At the DFT-r2SCAN level, Ti9Zn2Al (space group P4/mmm) shows an electronic density of states at the Fermi level N(E$_F$) of 0.98 per eV per atom.